Simulation summary

According to LDA, the zirconium niobium molybdenum germanide ZrNbMo2Ge2 (Pmn21) has a density of states N(E) averaged over approximately EF ± 0.4 eV of 0.644 states/eV per atom.
According to LDA, the zirconium tantalum vanadium germanide ZrTaV2Ge2 (P4mm) has a density of states N(E) averaged over approximately EF ± 0.4 eV of 0.511 states/eV per atom.
At the WC level, the W-Sn-Pb compound W6SnPb (Pm-3) (superlattice, 1/1 stacking) shows a density of states N(E) averaged over approximately EF ± 0.4 eV of 0.552 states/eV per atom.
At the HSE06 level, Co4Fe (R-3m) shows a density of states N(E) averaged over approximately EF ± 0.4 eV of 0.452 states/eV per atom, a spin polarisation of the electronic states near the Fermi level of -56.72 % and a largest atomic spin magnetic moment of 3.082 μB.